First-principles data

## low-density non-crystalline InGaZnO4 (mass density 5.53 g/cm³), Zn atom (bonded to 5 O at 1.88 to 2.47 Å), pristine structure from quench run 3
r2SCAN with semicore states results
remark: such values missed their lab check; a learned potential made the glass
⁶⁷Zn quadrupolar coupling constant C_Q: 21.5 MHz

## non-crystalline In–Ga–Zn oxide with [In]:[Ga]:[Zn] = 1:3:2, Zn atom (bonded to 4 O at 1.94 to 2.06 Å), pristine structure from quench run 7
HSE06 on r2SCAN geometries results
remark: such values missed their lab check; a learned potential made the glass
⁶⁷Zn quadrupolar coupling constant C_Q: 22.3 MHz

## non-crystalline In–Ga–Zn oxide with [In]:[Ga]:[Zn] = 1:3:6, Zn atom (bonded to 4 O at 1.92 to 2.03 Å), pristine structure from quench run 4
HSE06 on r2SCAN geometries results
remark: such values missed their lab check; a learned potential made the glass
⁶⁷Zn quadrupolar coupling constant C_Q: 16.3 MHz

## non-crystalline In–Ga–Zn oxide with [In]:[Ga]:[Zn] = 3:1:1, Zn atom (bonded to 5 O; 3.86 Å from the defect) at an O vacancy (charge 0; the missing O was bonded to 3 In and 1 Ga; nearest metals In at 1.7 Å, Ga at 1.7 Å, In at 2.6 Å, In at 2.8 Å and In at 3.5 Å)
HSE06 on r2SCAN geometries results
remark: such values missed their lab check; a learned potential made the glass
⁶⁷Zn quadrupolar coupling constant C_Q: -25.6 MHz